Task: estimate the harmonic free energies on optB88-vdW//rev-vdW-DF2 result for RuAl(110) slab with Al/Ru termination and a NH3 adsorbate layer (1.01 nm² cell) (remark: not checked against measurements; rough, and ignores reactions).
Answer: θ_eq(200 °C, 10 Pa NH3) 0.0 per nm², θ_eq(300 °C, 10 Pa NH3) 0.0 per nm² and θ_eq(400 °C, 10 Pa NH3) 0.0 per nm²

Task: estimate the harmonic free energies on r2SCAN+rVV10//rev-vdW-DF2 result for an adlayer of AlF on Rh(100) (1.16 nm² cell) (remark: not checked against measurements; rough, and ignores reactions; a lower bound, as no denser layer was counted).
Answer: θ_eq(200 °C, 10 Pa AlF) 13.8 per nm², θ_eq(300 °C, 10 Pa AlF) 13.8 per nm² and θ_eq(400 °C, 10 Pa AlF) 13.8 per nm²